DFT results

Calculations on Ir on Ga's site in beta-Ga2O3 (C2/m) (charge +1, spin 1/2, on the Ga site with 6 O at a mean 2.00 Å, about Cs symmetry, nucleus: Ga with 4 O at 1.82 to 1.88 Å, 3.37 Å from the atom with the most spin, mean of 2 alike) with PBEsol on HSE06 geometries (remark: the isotropic part lacks core polarization) yield an A_iso(⁶⁹Ga) of -17.3 MHz and an axial hyperfine coupling constant b of ⁶⁹Ga (with A∥ = a + 2b) of -0.63 MHz.
Calculations on Tc on Ga's site in wurtzite GaN (P63mc) (charge +2, spin 1, about C3v symmetry, nucleus: Ga with 4 N at 1.94 to 1.96 Å, 5.53 Å from the atom with the most spin, mean of 3 alike) with HSE06 (remark: the isotropic part lacks core polarization) yield an A_iso(⁶⁹Ga) of 0.90 MHz and an axial hyperfine coupling constant b of ⁶⁹Ga (with A∥ = a + 2b) of 0.14 MHz.